r²SCAN predicts that Sc-doped m-ZrO2 (P21/c), 6.25 cat% Sc, with 1.56% compensating O vacancies (clamped to the polar phase's (111) plane at 0% biaxial strain, in its own lowest orientation, one quasi-random Zr30Sc2O63 cell) (remark: not checked against measurements; the monoclinic phase is strongly distorted) has a total energy relative to the ferroelectric orthorhombic (Pca2_1) film of 25.3 meV per formula unit.